Computed values

La3Ag3Ga8 [Immm, no. 71] | DFT (r2SCAN) | colour CIELAB (L*) 82 | colour CIELAB (a*) -1 | colour CIELAB (b*) -2 | colour CIELAB (C*) 2
Ru4PdAl5 [P4/mmm, no. 123] | DFT (r2SCAN) | colour CIELAB (L*) 67 | colour CIELAB (a*) 8 | colour CIELAB (b*) -4 | colour CIELAB (C*) 9
Sr8Au3In4N5 [Immm, no. 71] | DFT (r2SCAN) | colour CIELAB (L*) 70 | colour CIELAB (a*) 3 | colour CIELAB (b*) -2 | colour CIELAB (C*) 4
Hf3RhIr2 [P4/mmm, no. 123] | DFT (r2SCAN) | colour CIELAB (L*) 74 | colour CIELAB (a*) 13 | colour CIELAB (b*) 15 | colour CIELAB (C*) 20
Rh3CuB2 [Ibam, no. 72] | DFT (r2SCAN) | colour CIELAB (L*) 77 | colour CIELAB (a*) 2 | colour CIELAB (b*) 6 | colour CIELAB (C*) 6
Y2Pt3AlSi4 [P-4m2, no. 115] | DFT (r2SCAN) | colour CIELAB (L*) 73 | colour CIELAB (a*) 1 | colour CIELAB (b*) 1 | colour CIELAB (C*) 1
Sr3Pd4In2 [C2/m, no. 12] | DFT (r2SCAN) | colour CIELAB (L*) 79 | colour CIELAB (a*) 1 | colour CIELAB (b*) 10 | colour CIELAB (C*) 10
YCo2Ga2B [P4/mmm] | DFT (r2SCAN) | colour CIELAB (L*) 69 | colour CIELAB (a*) 5 | colour CIELAB (b*) -1 | colour CIELAB (C*) 5
CaPt4Si12 [Im-3, no. 204] | DFT (r2SCAN) | colour CIELAB (L*) 72 | colour CIELAB (a*) 2 | colour CIELAB (b*) 0.00 | colour CIELAB (C*) 2
MnNi5 [Cmmm, no. 65] | DFT (r2SCAN) | colour CIELAB (L*) 83 | colour CIELAB (a*) 1 | colour CIELAB (b*) 2 | colour CIELAB (C*) 2
FeCoPdPt [I-4m2, no. 119] | DFT (r2SCAN) | colour CIELAB (L*) 84 | colour CIELAB (a*) -1 | colour CIELAB (b*) 2 | colour CIELAB (C*) 2
La3NiZn3 [Imm2] | DFT (r2SCAN) | colour CIELAB (L*) 81 | colour CIELAB (a*) 1 | colour CIELAB (b*) 1 | colour CIELAB (C*) 2
WRh5Pt6 [Immm] | DFT (r2SCAN) | colour CIELAB (L*) 89 | colour CIELAB (a*) 0.00 | colour CIELAB (b*) 1 | colour CIELAB (C*) 1
Pt9ZnSn2 [P4/mmm, no. 123] | DFT (r2SCAN) | colour CIELAB (L*) 85 | colour CIELAB (a*) -5 | colour CIELAB (b*) 5 | colour CIELAB (C*) 7
ZrTi2Ga5 [I4/mmm, no. 139] | DFT (r2SCAN) | colour CIELAB (L*) 78 | colour CIELAB (a*) 2 | colour CIELAB (b*) 0.00 | colour CIELAB (C*) 2
Sr2CdZn4Sn3 [P-4m2, no. 115] | DFT (r2SCAN) | colour CIELAB (L*) 80 | colour CIELAB (a*) -1 | colour CIELAB (b*) 1 | colour CIELAB (C*) 1